The point defect $\mathrm{Nb_{Ta}}$ in tantalum tin sulfide (TaSnS$_4$) (P2$_1$/m, No. 11) (substituted fraction x = 1/4) was studied in PBEsol+DMFT, where its largest long-lived d-shell local moment in the paramagnetic state equals 0.219 μB and its largest instantaneous d-electron local moment equals 1.688 μB. Within r²SCAN, the (001) surface plane of intermetallic Au$_5$Cu$_2$ (C2/c, No. 15) (3.6 Å thick film) is found to have a density of states N(E) averaged over approximately E$_F$ ± 0.2 eV of 0.355 states/eV per atom.